In experiments on unstrained ZnGeN2 (Pna21), the band gap is 3.3 eV (approximate value). When orthorhombic zinc germanium nitride in Pna21 (on the lattice of ZnSiN2) is calculated with HSE06@PBE, the calculated lowest direct band-gap energy E_dir is 3.752 eV.